Simulation summary

formula  space group  system  theory  remark  result
rhombohedral SbAsN6  R3  -  r2SCAN+D4  without LO-TO splitting  highest zone-center phonon 895 cm⁻¹
orthorhombic Au4Al3  Immm  at the lattice parameters of Pd4Al3  PET-OMat-S (machine-learned potential)  -  lowest optical phonon at the zone centre (negative if imaginary) 47.26 cm⁻¹
tetragonal Hf2Zr4Ni3Ru3  I4/mmm  -  SevenNet-l3i5 (machine-learned potential)  -  highest zone-centre vibration of the computed cell 195.9 cm⁻¹
rhombohedral Hf2V3Cu  R-3m  -  vdW-DF-C09  -  density of states within about 0.2 eV of the Fermi level 1.101 states/eV per atom